| compound | space group | system | method | remark | result |
|---|---|---|---|---|---|
| palladium copper germanide (Pd₆Cu₂Ge) | C2/m, monoclinic | (100) facet, d_slab = 8.0 Å | r2SCAN+SOC | doubtful | density of states within about 0.2 eV of the Fermi level 0.569 states/eV per atom |
| chromium nickel nitride (CrNiN₂) | I-42d, tetragonal | - | HSE | doubtful | largest spin moment on one atom 1.999 μB |